Calculated properties

compound  case  functional  remark  result
clean ruthenium (0001) surface  reaction [C5H5N]* + Ru(tmm)(CO)3 → [C5H5N]Ru(tmm)(CO)2* + CO (Ru(tmm)(CO)3 = tricarbonyl(trimethylenemethane)ruthenium) at a full inhibitor layer of pyridine (bound by pyridine → pyridine*; 2.5 per nm²), 1.57 nm² supercell  optB88-vdW//r2SCAN+rVV10  not checked against measurements; an unconfirmed saddle  transition-state energy relative to the separated reactants 1.02 eV; activation energy from the adsorbed state 1.76 eV
amorphous SiO2 surface bearing 4.1 OH groups per nm²  reaction O-[C3H9Si]* + Mo(NtBu)2(NMe2)2 → O-Mo(NtBu)2(NMe2)* + [C3H9Si]NMe2 (Mo(NtBu)2(NMe2)2 = bis(tert-butylimido)bis(dimethylamido)molybdenum) at a full inhibitor layer of (dimethylamino)trimethylsilane (bound by SiMe3(NMe2) + H* → SiC3H9* + C2H7N; 2.8 per nm²), less one molecule per cell,, 1.45 nm² supercell  HSE06-D3(BJ)//r2SCAN+rVV10  not checked against measurements; an unconfirmed saddle; one patch of a glass that a learned potential made; the slab has a lower form  transition-state energy relative to the separated reactants 1.48 eV; activation energy from the adsorbed state 2.32 eV
amorphous HfO2 with 6.7 OH per nm²  reaction O-H* + Hf(NMe2)4 → O-Hf(NMe2)3* + HNMe2 (Hf(NMe2)4 = tetrakis(dimethylamido)hafnium) at a full inhibitor layer of acetylacetone (enol) (bound by Hacac + OH* → C5H7O2* + H2O; 3.3 per nm²), 1.19 nm² cell  optB88-vdW//r2SCAN+rVV10  not checked against measurements; a surface atom is drawn up, over an unknown barrier; from a constrained structure, not a true saddle; one patch of a glass that a learned potential made; the top may be a constrained point on the way into the layer; the true top may be higher  transition-state energy relative to the separated reactants 1.05 eV; activation energy from the adsorbed state 2.05 eV; E_TS(inhibited) − E_TS(uninhibited), each at its best site 3.06 eV
amorphous Al2O3 surface bearing 7.2 OH groups per nm²  reaction O-[C4H12NSi]* + HfCl4 → O-HfCl3* + [C4H12NSi]Cl at a full inhibitor layer of bis(dimethylamino)dimethylsilane (bound by SiMe2(NMe2)2 + H* → SiC4H12N* + C2H7N; 1.8 per nm²), less one molecule per cell,, 1.11 nm² supercell  HSE06-D3(BJ)//r2SCAN+rVV10  not checked against measurements; an unconfirmed saddle; one patch of a glass that a learned potential made; the slab has a lower form  transition-state energy relative to the separated reactants -0.10 eV; activation energy from the adsorbed state 2.75 eV
a-Si3N4 with 4.3 NH2/nm² and 4.3 NH/nm²  reaction N-H* + Hf(NO3)4 → N-Hf(NO3)3* + HNO3 at a full inhibitor layer of acetylacetone (enol) (bound by Hacac + NH2* → C5H7O2* + NH3; 3.4 per nm²), less one molecule per cell,, 1.16 nm² supercell  ωB97M-V//r2SCAN+rVV10  not checked against measurements; from a constrained structure, not a true saddle; its edge-sharing tetrahedra may be unusually reactive; one patch of a glass that a learned potential made; the slab has a lower form; the true top may be higher  transition-state energy relative to the separated reactants 1.01 eV; activation energy from the adsorbed state 2.68 eV; E_TS(inhibited) − E_TS(uninhibited), each at its best site 1.80 eV
bare W(110)  reaction Hf(NMe2)4 → Hf(NMe2)3* + NMe2* (Hf(NMe2)4 = tetrakis(dimethylamido)hafnium) at a full inhibitor layer of iodoethane (bound by EtI → C2H4* + I* + ½ H2; 2.7 per nm²), 1.48 nm² cell  optB88-vdW//r2SCAN+rVV10  not checked against measurements; from a constrained structure, not a true saddle; the inhibitors move aside, over an unknown barrier; the top may be a constrained point on the way into the layer  transition-state energy relative to the separated reactants -0.03 eV; activation energy from the adsorbed state 0.92 eV; E_TS(inhibited) − E_TS(uninhibited), each at its best site 2.94 eV